triclinic Ca2O3S3ScW in P1 was studied in PBEsol (remark: doubtful: a missing or small moment may come from starting with too little spin, or none), where its density of electronic states g(E) within roughly 0.2 eV on either side of the Fermi level equals 0.303 states/eV per atom.